{"compound": "C_i at the asymmetric Σ27 GB of fcc Cu, (1 -4 1)/(-11 -4 5), θ = 35.4°", "system": "position 1 in the MLIP stability order of 65 sites (most stable = 1), coverage of 1.23 solute atoms per nm²", "method": "PBEsol", "remark": "not checked against measurements; the solute changed the boundary's structure; includes a gain of the host's own", "segregation energy relative to the most stable bulk Cu site (negative = bound) [eV]": -0.96}